Calculated properties

1. PbS in Cmcm: HSE06+D3 heat of formation -0.58 eV/atom; vs expt.: PbS (Fm-3m): formation enthalpy = -100.4 kJ/mol (298 K)
2. ThRuTe in F-43m: DFT-r2SCAN heat of formation -0.84 eV/atom
3. Be4BPS4 in R3m: DFT-r2SCAN heat of formation -0.99 eV/atom
4. Li2YCuI6 in Pmn21: r2SCAN+rVV10 heat of formation -1.20 eV/atom
5. GeAs in R-3: DFT-r2SCAN heat of formation -0.03 eV/atom
6. VWMn2Fe2AlSi in P-4m2: DFT-r2SCAN heat of formation -0.22 eV/atom
7. RuBe2H6 in R-3: DFT-r2SCAN heat of formation -0.11 eV/atom
8. CoVO4 in C2/m: r2SCAN+U heat of formation -1.79 eV/atom
9. Cd2In2Se5 in P21: r2SCAN+rVV10 heat of formation -0.71 eV/atom
10. BaAl2ThO6 in P-1: DFT-r2SCAN heat of formation -3.40 eV/atom
11. YWN3 in Iba2: DFT-r2SCAN heat of formation -1.17 eV/atom
12. As2S3 in I213: r2SCAN+rVV10 heat of formation -0.05 eV/atom; vs expt.: As2S3 (phase not stated): formation enthalpy = -20 kcal/mol (298 K)
13. PbGaF7 in P21: DFT-r2SCAN heat of formation -2.40 eV/atom
14. BiAs3O6 in P4332: DFT-PBEsol heat of formation -1.23 eV/atom
15. YAu3 in Pmmn: DFT-r2SCAN heat of formation -0.76 eV/atom
16. HfNF in P21/m: r2SCAN+rVV10 heat of formation -2.91 eV/atom